Simulation summary

crystal; symmetry; system; method; density of states within about 0.4 eV of the Fermi energy [states/eV per atom]
Ge3SiC; No. 12; neutral C-on-Si antisite (CSi), 30-atom supercell; AM05; 0.091
TiCu2Al; No. 225; substitutional Ga on the Al site (GaAl), 1 out of 8; r²SCAN; 0.421
titanium monosulphide; No. 194; -; r²SCAN+SOC; 0.614
TaNbRu4Co2; No. 123; neutral missing Ru atom (VRu), 32-atom supercell; HSE; 0.752